Q: What does DFT-r2SCAN give for IrLaCaGe2 (C2/m)?
A: The states at Fermi level with spin-orbit coupling is 0.49 per eV per atom.